Calculated properties

Compound; Symmetry; Method; Bulk modulus K [GPa]
CaYSe2; P4/mmm; DFT-LDA; 76
K2Mg2PBi; P4mm; PET-MAD-S 1.6 (machine-learned potential); 26
Fe4Ga3Ge; #123; SevenNet-l3i5 (machine-learned potential); 132
HfVS2Se2; #12; rVV10; 40